Calculated properties

HSE06 on r2SCAN geometries predicts that an In atom (neighbours O at 2.09, 2.09 and 2.18 Å; H at 2.00 Å; nearest metal In at 2.98 Å; 1.88 Å from the defect) with the most spin in its sphere at an O vacancy holding one H (charge 0; as H on metal; the missing O was bonded to 4 In; nearest metals In at 1.9 Å, In at 2.0 Å, In at 2.5 Å, In at 2.9 Å and In at 4.1 Å) in amorphous In-Ga-Zn oxide (In:Ga:Zn = 10:1:1) (remark: a learned potential made the glass; it may ionize in a larger cell; this form is never the stable one in HSE06) has a s contribution to the local spin moment in the PAW sphere of 0.064 electrons, an on-site p spin magnetisation within the PAW radius of 0.059 electrons and an atomic d spin population ρ$_{d}$ within the PAW radius of 0.011 electrons. PBEsol ΔSCF on r2SCAN+rVV10 geometries predicts that a surface Si atom (bonded to O and 2 C, and to C of the adsorbate; 1.1 Å below the adsorbate-free surface's top heavy atom) beside reacted 3-hexyne (turned into C7H13 (with CH3 from the slab, on Si)) on amorphous SiO$_{2}$ (OSiMe3: 2.1 nm⁻², OH: 2.1 nm⁻²) (surface concentration Γ = 0.69 nm⁻²) (remark: its lab check passed, but had no case like this; one small patch, and a learned potential made the glass; the surface is metastable, as it has a lower form; other products may be lower) has an E$_{B}$(Si 2p3/2) (adsorbate-free surface E$_{vac}$ = 0, calibrated to one experimental line) of 105.49 eV and a Si 2p3/2 CLS relative to the substrate component of -2.64 eV. r2SCAN-D4//ωB97X-D3(BJ) gives the protolytic ligand substitution of RhCl3(g) with (CH3)2NNH2(g) that produces Rh(CH3N(CH3)NH)Cl2(g) and releases HCl(g) (remark: the same calculation in ωB97M-V missed its lab check on activation energies; the saddle lies below the separated products; a ground state's spin is unsure) a ΔH‡(298 K) relative to separated reactants on the singlet surface of -158.4 kJ mol⁻¹. DD-r2SCAN gives a nearest-neighbor V$_{\mathrm{Ga}}$–Zn$_{\mathrm{Ga}}$ pair in ZB gallium arsenide (total magnetic moment 1 μB for q = -1 and 0 μB for q = -2) (remark: the same atoms are lower as another defect; the spin is unsure; the pair isn't bound at some charges) a total mass-weighted distortion ΔQ (-1/-2) of 3.31 amu^½ Å and a ΔR$_{max}$ between charge states -1 and -2 of 0.20 Å. B3LYP-D4/C-PCM with no outer waters gives the aqueous [Co(C$_{10}$H$_{13}$N$_{2}$O$_{8}$)(H$_{2}$O)]⁻ ion (distorted octahedral, quartet, ligand bound by 2 amine N and 3 carboxyl O, protonated at carboxyl O; ligand, in any protonation state: ethylenediaminetetraacetate) a highest harmonic vibrational frequency of 3803 1/cm. ωB97M-V without VV10//ωB97X-D3(BJ) gives gaseous Fe(CO)4(NMe3) (name: tetracarbonyl(trimethylamine)iron) a permanent dipole moment (PDM) of 4.81 D. PBEsol ΔSCF on r2SCAN+rVV10 geometries gives a Si atom (bonded to 3 H and N) of intact adsorbed SiH3(NEt2) on p(2×2)-O/Ir(111) (0.25 ML, fcc hollow) (surface concentration Γ = 0.98 nm⁻²) (remark: not checked against measurements; at best metastable, as a reacted form is lower) a core-level Si 2p3/2 binding-energy shift (relative to Si bonded to 3 H and N in gaseous SiH3(NEt2), after adding the adsorbate-free surface's work function) of -0.14 eV. r2SCAN predicts that a Zn atom (bonded to 6 O at 2.00 to 2.36 Å) in a-In-Zn-O (cation ratio In:Zn = 1:2) (defect-free, melt-quenched sample 3) (remark: such values missed their lab check; a learned potential made the glass; the sign means little, as η is near 1) has a ⁶⁷Zn quadrupolar coupling constant C_Q of 10.2 MHz and a quadrupolar asymmetry parameter η$_{Q}$ of 0.95. r2SCAN predicts that a Ge-centred dangling bond with Si₂Ge back-bonds near the SiO$_{2}$/Si$_{0.75}$Ge$_{0.25}$(001) interface with Si$_{0.75}$Ge$_{0.25}$ at its own relaxed lattice constant (1.4 Å into the Si0.75Ge0.25 from interface 1, total charge +1, reaction: Ge-H + H in a bond of the channel → bare Ge + H2) (remark: one path at one site in one model; the same calculation in HSE06 missed its lab check) has an E(TS) − E(neutral DB) − E(H$_{2}$, gas) − E(hole at Si$_{0.75}$Ge$_{0.25}$ VBM) of 1.09 eV and an energy of the final configuration relative to an isolated uncharged dangling bond, H$_{2}$ in vacuum and a hole at the valence-band maximum of Si$_{0.75}$Ge$_{0.25}$ of 0.31 eV. r2SCAN+rVV10 predicts that SiMe3Cl adsorbed on bare anatase TiO2(001) (coverage 0.78 per nm², intact) (remark: the real surface's reconstruction is left out; the surface is metastable, as it has a lower form; at best metastable, as a reacted form is lower in r2SCAN+rVV10) has a total Bader charge summed over the adsorbate atoms, net of nuclear charge of 0.04 e and a vacuum energy level shift on adsorption of -0.61 eV. LAK on r2SCAN geometries gives an O atom (bonded to 2 In and 2 Zn; 3.12 Å from the defect) at interstitial H (charge -1; as a hydroxyl; nearest metals Zn at 2.4 Å, Zn at 2.5 Å, In at 2.7 Å, In at 2.9 Å and In at 3.0 Å) in amorphous In-Ga-Zn oxide (In:Ga:Zn = 2:1:2) (remark: such values missed their lab check; a learned potential made the glass; it may ionize in a larger cell; metals trap two of the electrons, and in HSE06 such forms are almost never as stable as charge +1; includes a lasting rearrangement of the glass) a C_Q(¹⁷O) of -1.56 MHz. PBEsol gives polar orthorhombic (Pca21) Hf0.5Zr0.5O2 with Ti on 12.5% of the cation sites ((111) film at -2% biaxial strain, one quasi-random Hf14Zr14Ti4O64 cell, single domain, axis 1 the long one and 3 along the polarization as counted from fluorite) (remark: not checked against measurements) a piezoelectric strain coefficient d$_{33}$,f of a clamped thin film, normal to the film plane of -3.18 pm/V. harmonic transition-state theory on RPBE//rev-vdW-DF2 gives Al(CH$_{3}$)$_{3}$(ads) → Al(CH$_{3}$)$_{2}$(ads) + CH$_{3}$(ads) on the Al-terminated (100) surface of RuAl at a CO precoverage of 11.2 nm⁻² (supercell area of 1.07 nm²) (remark: the surface itself rearranges; the layer rearranges into a higher form than its reference, and a lower one may exist; the path may rise further; only an estimate, as no saddle converged) a log10 of the unblocked reaction probability per gas-surface encounter at 300 °C (no blocking by the layer) of -68.9. HISS predicts that Li on Zn's site next to interstitial F in InGaZnO4 in P2/m (with its cations ordered, net spin 3 μB at charge +1 and 2 μB at charge 0, in a metastable form at charge 0) (remark: the same atoms are lower as another defect; from an extrapolated curve; such values missed their lab check) has a lattice relaxation energy in charge state +1, starting from the relaxed structure of charge state 0 of 1.22 eV and a Huang–Rhys factor on the q = +1 potential energy surface, starting from the q = 0 structure of 43. r2SCAN gives an O atom (bonded to 3 Ga; 2.95 Å from the defect) at an O vacancy holding one H (charge +1; as H on metal; the missing O was bonded to 3 Ga; nearest metals Ga at 1.7 Å, Ga at 2.1 Å, Ga at 2.3 Å, Ga at 3.3 Å and Ga at 3.3 Å) in Ga$_{2}$O$_{3}$ with an amorphous structure (remark: not checked against measurements; a learned potential made the glass; without the cell's charged background, about 0.2 eV higher per unit of positive charge; with the core hole its sign may differ) an initial-state O 1s binding energy relative to the average for oxygen in the defect-free film of 0.37 eV and an O 1s binding energy shift in the initial-state approximation, relative to the same atom without the defect of -0.02 eV. harmonic transition-state theory on rev-vdW-DF2 gives the CH$_{3}$CHCH–H bond-breaking step CH$_{3}$CHCH$_{2}$* → CH$_{3}$CHCH* + H* on Al-terminated D023-ZrAl$_{3}$(110) (remark: this method missed its lab check on barriers) a log10(k$_{f}$/s⁻¹) at 200 °C of 1.4, a log10(k$_{f}$/s⁻¹) at 300 °C of 3.4, a log10(k$_{f}$/s⁻¹) at 400 °C of 4.9, a log10(k$_{rev}$/s⁻¹) at 300 °C, per site at unit coverages of 2.8 and a log10 of the reactive sticking probability at 300 °C of -6.0. LAK on r2SCAN geometries gives an In atom (bonded to 6 O; 3.74 Å from the defect) at an O vacancy (charge 0; the missing O was bonded to 3 In and 1 Ga; nearest metals In at 1.6 Å, In at 2.0 Å, Ga at 2.4 Å, In at 2.4 Å and In at 3.7 Å) in a-In-Ga-O (cation ratio In:Ga = 1:1) (remark: such values missed their lab check, which had only other elements; a learned potential made the glass) a C_Q (e²qQ/h) of ¹¹⁵In of 323 MHz. rev-vdW-DF2 predicts that Al(N(CH$_{3}$)$_{2}$)3* → Al(N(CH$_{3}$)$_{2}$)2* + N(CH$_{3}$)$_{2}$* on Al/Ni-terminated NiAl(110) with 3.0 CH$_{2}$CHCH$_{2}$ nm⁻² preadsorbed (supercell area of 1.64 nm²) (remark: this method missed its lab check on clean surfaces' barriers; the layer rearranges into a higher form than its reference, and a lower one may exist) has an activation energy (E$_{a}$) relative to the adsorbed reactant state of 0.94 eV, a TS energy vs. gas-phase reactant of -0.84 eV and a transition-state destabilization relative to the clean surface, both energies referenced to the gas (positive = less stable) of 1.04 eV. HSE06 on r2SCAN+rVV10 geometries predicts that wurtzite Al0.67Sc0.33N with Mg on 4.17% of the cation sites and Ti on 4.17% of the cation sites (stress-free, one quasi-random Al28Sc16Ti2Mg2N48 cell) (remark: this method missed its lab check) has a calculated bandgap energy (counting any defect levels) of 3.80 eV. ωB97M-V/SMD//B3LYP-D4 predicts that the TS for W-O bond breaking by H2O in the WO$_{2}$(OH)-OWO$_{2}$OH cluster model of WO$_{3}$, in water (4 further explicit waters, in pure water, hydrolysis; at this point: W-O breaks) has a W–O(leaving group) Wiberg bond index of 0.03, a net atomic charge of the tungsten centre from intrinsic atomic orbitals of 2.09 e and an intrinsic atomic orbital (IAO) charge of the departing oxygen of -0.72 e. r2SCAN+rVV10 gives the band of the rock of CH2 bonded to N and Ru (mixed with the twist of CH2 bonded to N and Ru; one mode per cell) at the reacting site after the step NMe2* → MeN=CH2* + H* (earlier: NMe2 is adsorbed alone) on bare Ru(0001) (1.0 nm² cell) (remark: not checked against measurements; the product may have lower forms) an out-of-plane IR intensity per cell of 0.0 km/mol. r2SCAN gives an O atom (bonded to 1 In and 2 Zn; 4.00 Å from the defect) at interstitial H (charge +1; as a hydroxyl; nearest metals Ga at 2.5 Å, In at 2.6 Å, In at 2.6 Å, In at 2.9 Å and In at 3.1 Å) in In-Ga-Zn oxide (amorphous, 5:1:3 metal atomic ratio) (remark: not checked against measurements; a learned potential made the glass; without the cell's charged background, about 0.2 eV higher per unit of positive charge; with the core hole its sign may differ) an initial-state O 1s binding energy relative to the average for oxygen in the defect-free film of -0.21 eV and an O 1s binding energy shift in the initial-state approximation, relative to the same atom without the defect of 0.03 eV. harmonic transition-state theory on RPBE//rev-vdW-DF2 predicts that the reaction Si2Cl6* → 2 SiCl3* on Si-terminated C54-TiSi2(111) precovered with 1.7 C6H6 per nm² (1.82 nm² cell) (remark: only an estimate, as no saddle converged; may be too fast, as any rise to the separated fragments isn't counted; the reactant is unbound in this method, so this means little) has a log10(k$_{f}$/s⁻¹) at 200 °C of -0.7, a log10(k$_{f}$/s⁻¹) at 300 °C of 1.6 and a log10(k$_{f}$/s⁻¹) at 400 °C of 3.3. PBEsol on r2SCAN+rVV10 geometries predicts that a shorted capacitor of polar (Pca21) ZrO2 (001) between Ti-ended TiN(111) electrodes (8 cation planes thick, rock-salt TiN strained to fit the film, abrupt single-domain model, polarization counted from cubic fluorite, with 1/2 N added for each outermost cation at its top interface, polarized toward the top interface) (remark: not checked against measurements; includes any change in the interface's reconstruction) has an excess-N formation energy E$_{f}$ relative to the stoichiometric interface (μ$_{N}$ from N$_{2}$ at 0 K, uncorrected) of -3.84 eV per N added. rev-vdW-DF2 gives SiCl-covered Si/Ti-terminated Ti$_{5}$Si$_{3}$(0001) (supercell area of 1.44 nm²) (remark: not checked against measurements; at best metastable in rev-vdW-DF2; lies above a mixture of thinner and denser layers in rev-vdW-DF2) a ΔE$_{f}$ per adsorbate at θ = 4.2 nm⁻² (ref. SiH$_{4}$(g), HCl(g), H$_{2}$(g)) of -1.60 eV. r2SCAN predicts that a hydroxyl's O at interstitial H (charge -1; with two electrons trapped on metals) in amorphous In-Ga-Zn oxide (In:Ga:Zn = 4:1:1) (remark: such values missed their lab check; a learned potential made the glass; some sites may ionize in a larger cell; some sites aren't minima in HSE06; most sites include a lasting rearrangement of the glass; most sites are probably less stable than at charge +1) has a mean magnitude of the nuclear quadrupole coupling constant C_Q of ¹⁷O over the 7 sites bonded to 3 In of 5.47 MHz. HSE06 predicts that Ca on Al's site next to Y on Al's site in wurtzite AlN in P63mc (charge +1, spin 1, about Cs symmetry, nucleus: Ca with 5 N at 2.19 to 2.69 Å, part of the defect, 2.21 Å from the atom with the most spin) (remark: the sign means little, as η is near 1) has an eQV_zz/h for ⁴³Ca of -3.96 MHz and an electric field gradient asymmetry parameter of 0.97. PBEsol on HSE06 geometries gives an N vacancy (charge +1; 0.6 Å into the GaN from the interface; nearest its centre are O at 0.1 Å, Si at 1.8 Å and Ga at 2.1 Å) in a stack of SiO2 on GaN(1-100) (remark: atoms' shifts narrowly missed their lab check; one small model of the interface; atoms move off their sites) a defect-induced initial-state O 1s CLS of a single atom at 2.9 Å from the centre of the defect of 0.69 eV, a defect-induced initial-state Ga 2p CLS of a single atom at 3.0 Å from the centre of the defect of 0.96 eV, a defect-induced initial-state N 1s CLS of a single atom at 3.1 Å from the centre of the defect of 0.55 eV, a defect-induced N 1s BE shift without final-state effects (mean of 2 atoms 3.2 Å from the defect center, lower signed value of the 2 site types there) of 0.55 eV, a mean initial-state N 1s core-level shift (CLS) in binding energy due to the defect for 2 atoms at 3.2 Å from its centre (higher in value of 2 inequivalent sets there) of 0.64 eV and a defect-induced N 1s BE shift without final-state effects (mean of 2 atoms 3.3 Å from the defect center, lower signed value of the 2 site types there) of 0.56 eV. r2SCAN gives Ga diffusion by exchange with a vacancy in cubic Mo$_{3}$Si (trimolybdenum silicide) in Pm$\bar{3}$n (Mo-site substitutional–vacancy pair, vacancy also on the Mo site) a QTAIM charge of Ga in the ground-state configuration of 0.19 e, a magnetic moment of Ga in the lowest-energy state of 0 μB, a relaxation volume Ω$_{rel}$ of the lowest-energy state of -5.1 Å3, a d$_{min}$(Ga-Si) in the lowest-energy configuration of 2.62 Å and a d$_{min}$(Ga-Mo) in the lowest-energy configuration of 2.79 Å. r2SCAN on r2SCAN+rVV10 geometries predicts that a Cl atom (bonded to Si) of intact adsorbed SiH2Cl2 on ($\bar{1}$11)-oriented monoclinic ZrO$_{2}$ after surface hydroxylation (4.5 × 10¹⁴ OH/cm² in bridging sites) (surface concentration Γ = 0.75 nm⁻²) (remark: at best metastable, as a reacted form is lower; a bond of the surface opens) has a ground-state Bader charge of Cl of -0.77 e, an atoms-in-molecules (AIM) charge on Cl with the core vacancy present and its charge counted of 0.02 e and a Bader electrons gained by the adsorbate upon core-hole creation (overestimates the charge transfer) of 0.18. HSE06 predicts that substitutional vanadium on the Si site next to substitutional P on the C site in 4H-silicon carbide in P6$_{3}$mc (4H polytype, charge +1, spin 1/2, on the quasi-cubic site of C and the quasi-cubic site of Si, about Cs symmetry, nucleus: C with 3 Si at 1.87 to 1.91 Å and 1 V at 1.89 Å, 1.89 Å from the atom with the most spin) has a ¹³C Fermi contact term a of -18.4 MHz, a dipolar part of the ¹³C hyperfine interaction, (A∥ − A$_{iso}$)/2 of -2.35 MHz, a net unpaired spin inside the atomic Voronoi polyhedron of -0.049 electrons, an atomic s spin population ρ$_{s}$ (PAW sphere) of -0.004 electrons and a spin-up minus spin-down p occupation in the atom's PAW sphere of -0.034 electrons. PBEsol on r2SCAN+rVV10 geometries predicts that a substrate-free Hf$_{0.5}$Zr$_{0.5}$O$_{2}$ film with a thickness of 8 cation layers, cut parallel to the (011) plane of the polar Pca21 crystal (c-axis polarization, alternating hafnium and zirconium planes, HF uptake of 3 per 37 Å² per side) (remark: not checked against measurements; includes the effect of the field from its faces' net charge; the bare film is only metastable) has an adsorption energy per HF relative to the bare film (negative if favorable) of -1.853 eV.